DFT results

| compound | system | method | result |
|---|---|---|---|
| sixth transition state in the aqueous cleavage of the Si-N bond of Si(NH2)3-N(SiH3)2 (a cluster model of silicon nitride) by H2SO4 | 3 further explicit waters, etchant at 1 mol/L, its parts already together, associative path; at this point: Si-N breaks | ωB97M-V/SMD//B3LYP-D4 | Wiberg bond index of the Si–N bond to the leaving group 0.16; IAO charge on the central Si atom 1.75 e; leaving N atom charge (IAO) -1.13 e |
| TS1 (aqueous Si–N cleavage by HF₂⁻, Si(OH)₃-NHSi(CH₃)₃ cluster model of SiCN) | 3 further explicit waters, etchant at 1 mol/L, associative path; at this point: Si-F forms | ωB97M-V/SMD//B3LYP-D4 | Wiberg bond index of the Si–N bond to the leaving group 0.56; IAO charge on the central Si atom 1.89 e; leaving N atom charge (IAO) -0.96 e; Wiberg bond index of the forming Si–F bond 0.20 |
| third transition state in the aqueous cleavage of the Si-N bond of Si(OH)3-NHBH2 (a cluster model of SiBN) by HF with H3O⁺ | 3 further explicit waters, etchant at 1 mol/L, its parts already together, associative path; at this point: H transfer | ωB97M-V/SMD//B3LYP-D4 | Wiberg bond index of the Si–N bond to the leaving group 0.43; IAO charge on the central Si atom 1.93 e; leaving N atom charge (IAO) -0.84 e |
| the third transition state in the aqueous cleavage of the Si-N bond of Si(OH)2-NH in the ring Si(OH)2NH(SiH2NH)3 (a cluster model of silicon nitride) by HF2⁻ | 3 further explicit waters, etchant at 1 mol/L, associative path; at this point: Si-N breaks | ωB97M-V/SMD//B3LYP-D4 | Wiberg bond index of the Si–N bond to the leaving group 0.19; IAO charge on the central Si atom 1.89 e; leaving N atom charge (IAO) -0.99 e |
| second transition state in the aqueous cleavage of the Si-N bond of SiF-NH at a corner of the cage Si4(NH)6, whose other corners bear H (a cluster model of silicon nitride) by F⁻ | 3 further explicit waters, etchant at 1 mol/L, associative path; at this point: H transfer | ωB97M-V/SMD//B3LYP-D4 | Wiberg bond index of the Si–N bond to the leaving group 0.48; IAO charge on the central Si atom 1.83 e; leaving N atom charge (IAO) -1.04 e |
| intermediate in the aqueous cleavage of the Si-N bond of Si(OH)3-NHSi(OH)3 (a cluster model of silicon nitride) by acid hydrolysis with H3O⁺ | 3 further explicit waters, etchant at 1 mol/L, associative path; at this point: adduct | ωB97M-V/SMD//B3LYP-D4 | Wiberg bond index of the Si–N bond to the leaving group 0.43; IAO charge on the central Si atom 1.87 e; leaving N atom charge (IAO) -0.96 e |
| fourth intermediate in the aqueous cleavage of the Si-N bond of Si(NH2)3-NH2 (a cluster model of silicon nitride) by water (helped by HF) | 3 further explicit waters, etchant at 1 mol/L, associative path; at this point: adduct | ωB97M-V/SMD//B3LYP-D4 | Wiberg bond index of the Si–N bond to the leaving group 0.69; IAO charge on the central Si atom 1.73 e; leaving N atom charge (IAO) -0.99 e; WBI(Si–O, new bond) 0.58 |
| first intermediate in the aqueous cleavage of the Si-N bond of SiF3-NHSiH3 (a cluster model of silicon nitride) by water (helped by NH4⁺) | 3 further explicit waters, etchant at 1 mol/L, associative path; at this point: adduct | ωB97M-V/SMD//B3LYP-D4 | Wiberg bond index of the Si–N bond to the leaving group 0.76; IAO charge on the central Si atom 1.98 e; leaving N atom charge (IAO) -1.20 e; WBI(Si–O, new bond) 0.55 |
| first intermediate in the aqueous cleavage of the Si-N bond of Si(NH2)F2-N(SiH3)2 (a cluster model of silicon nitride) by water | 3 further explicit waters, in pure water, associative path; at this point: adduct | ωB97M-V/SMD//B3LYP-D4 | Wiberg bond index of the Si–N bond to the leaving group 0.72; IAO charge on the central Si atom 1.88 e; leaving N atom charge (IAO) -1.34 e; WBI(Si–O, new bond) 0.38 |
| the first intermediate in the aqueous cleavage of the Si-N bond of Si(NH2)-NH at a corner of the cage Si4(NH)6, whose other corners bear H (a cluster model of silicon nitride) by F⁻ | 3 further explicit waters, etchant at 1 mol/L, associative path; at this point: adduct | ωB97M-V/SMD//B3LYP-D4 | Wiberg bond index of the Si–N bond to the leaving group 0.56; IAO charge on the central Si atom 1.70 e; leaving N atom charge (IAO) -1.16 e; WBI(Si–F, new bond) 0.39 |
| fourth intermediate in the aqueous cleavage of the Si-N bond of Si(NH2)2F-NHSiH3 (a cluster model of silicon nitride) by F⁻ | 2 further explicit waters, etchant at 1 mol/L, associative path; at this point: adduct | ωB97M-V/SMD//B3LYP-D4 | Wiberg bond index of the Si–N bond to the leaving group 0.39; IAO charge on the central Si atom 1.82 e; leaving N atom charge (IAO) -0.96 e; WBI(Si–O, new bond) 0.60 |
| second transition state in the aqueous cleavage of the Si-N bond of Si(NH2)3-NH2 (a cluster model of silicon nitride) by water (helped by acetic acid) | 3 further explicit waters, etchant at 1 mol/L, associative path; at this point: H transfer | ωB97M-V/SMD//B3LYP-D4 | Wiberg bond index of the Si–N bond to the leaving group 0.40; IAO charge on the central Si atom 1.71 e; leaving N atom charge (IAO) -0.77 e |
| second intermediate species in Si–N bond rupture through attack of HF₂⁻ on Si(NH₂)(OH)₂-N(SiH₃)₂ (a molecular model of silicon nitride) in aqueous medium | 3 further explicit waters, etchant at 1 mol/L, associative path; at this point: adduct | ωB97M-V/SMD//B3LYP-D4 | Wiberg bond index of the Si–N bond to the leaving group 0.59; IAO charge on the central Si atom 1.84 e; leaving N atom charge (IAO) -1.32 e |
| first transition state in the aqueous cleavage of the Si-N bond of Si(NH2)3-NH2 (a cluster model of silicon nitride) by water | 3 further explicit waters, in pure water, associative path; at this point: Si-O forms | ωB97M-V/SMD//B3LYP-D4 | Wiberg bond index of the Si–N bond to the leaving group 0.80; IAO charge on the central Si atom 1.74 e; leaving N atom charge (IAO) -1.06 e; Wiberg bond index of the forming Si–O bond 0.15 |
| the second intermediate in the aqueous cleavage of the Si-N bond of Si(NH2)(OH)2-NHSiH3 (a cluster model of silicon nitride) by water | 3 further explicit waters, in pure water, associative path; at this point: adduct | ωB97M-V/SMD//B3LYP-D4 | Wiberg bond index of the Si–N bond to the leaving group 0.45; IAO charge on the central Si atom 1.83 e; leaving N atom charge (IAO) -0.95 e |
| TS2 for cleavage of the Si–N bond of SiF₃–NHSiH₃ (silicon nitride cluster model) by aqueous H₃PO₄ | 3 further explicit waters, etchant at 1 mol/L, associative path; at this point: H transfer | ωB97M-V/SMD//B3LYP-D4 | Wiberg bond index of the Si–N bond to the leaving group 0.64; IAO charge on the central Si atom 1.99 e; leaving N atom charge (IAO) -1.10 e |
| intermediate in the aqueous cleavage of the Si-N bond of Si(OH)3-NHSiF3 (a cluster model of silicon nitride) by F⁻ | 3 further explicit waters, etchant at 1 mol/L, associative path; at this point: adduct | ωB97M-V/SMD//B3LYP-D4 | Wiberg bond index of the Si–N bond to the leaving group 0.67; IAO charge on the central Si atom 1.88 e; leaving N atom charge (IAO) -1.21 e; WBI(Si–F, new bond) 0.41 |
| second intermediate in the aqueous cleavage of the Si-N bond of Si(NH2)2(OH)-NHSiH3 (a cluster model of silicon nitride) by water (helped by acetic acid) | 3 further explicit waters, etchant at 1 mol/L, associative path; at this point: adduct | ωB97M-V/SMD//B3LYP-D4 | Wiberg bond index of the Si–N bond to the leaving group 0.74; IAO charge on the central Si atom 1.77 e; leaving N atom charge (IAO) -1.18 e |
| second transition structure in the reaction where the HF₂⁻ anion cleaves the Si–N bond of Si(NH₂)₂F–NHSiH₃ (a molecular model of silicon nitride) in water | 3 further explicit waters, etchant at 1 mol/L, associative path; at this point: Si-F forms | ωB97M-V/SMD//B3LYP-D4 | Wiberg bond index of the Si–N bond to the leaving group 0.69; IAO charge on the central Si atom 1.84 e; leaving N atom charge (IAO) -1.20 e; Wiberg bond index of the forming Si–F bond 0.17 |
| first intermediate in the aqueous cleavage of the Si-N bond of Si(NHSiH3)(OSiH3)(OH)-NHSiH3 (a cluster model of silicon oxynitride) by HF2⁻ | 3 further explicit waters, etchant at 1 mol/L, associative path; at this point: adduct | ωB97M-V/SMD//B3LYP-D4 | Wiberg bond index of the Si–N bond to the leaving group 0.75; IAO charge on the central Si atom 1.81 e; leaving N atom charge (IAO) -1.18 e; WBI(Si–F, new bond) 0.43 |
| second intermediate in the aqueous cleavage of the Si-N bond of Si(NHSiH3)3-NH2 (a cluster model of silicon nitride) by H3PO4 with H3O⁺ | 3 further explicit waters, etchant at 1 mol/L, its parts already together, associative path; at this point: adduct | ωB97M-V/SMD//B3LYP-D4 | Wiberg bond index of the Si–N bond to the leaving group 0.43; IAO charge on the central Si atom 1.72 e; leaving N atom charge (IAO) -0.77 e; WBI(Si–O, new bond) 0.51 |
| fifth transition state in the aqueous cleavage of the Si-N bond of Si(NH2)3-NHSi(OH)3 (a cluster model of silicon nitride) by HF with H3O⁺ | 3 further explicit waters, etchant at 1 mol/L, its parts already together, associative path; at this point: 2 H transfers | ωB97M-V/SMD//B3LYP-D4 | Wiberg bond index of the Si–N bond to the leaving group 0.46; IAO charge on the central Si atom 1.78 e; leaving N atom charge (IAO) -0.98 e |
| aqueous Si(OH)2F-NHSiH3 | before any attack on the bond shown by the dash | ωB97M-V/SMD//B3LYP-D4 | Wiberg bond index of the Si–N bond to the leaving group 0.81; IAO charge on the central Si atom 1.97 e; leaving N atom charge (IAO) -1.22 e; ε_HOMO -10.157 eV; E(LUMO) (may correspond to a diffuse state) 0.668 eV |
| the second transition state in the aqueous cleavage of the Si-N bond of Si(NH2)3-N(SiH3)2 (a cluster model of silicon nitride) by NH3 | 3 further explicit waters, etchant at 1 mol/L, associative path; at this point: Si-N forms | ωB97M-V/SMD//B3LYP-D4 | Wiberg bond index of the Si–N bond to the leaving group 0.60; IAO charge on the central Si atom 1.69 e; leaving N atom charge (IAO) -1.32 e; Wiberg bond index of the forming Si–N bond 0.18 |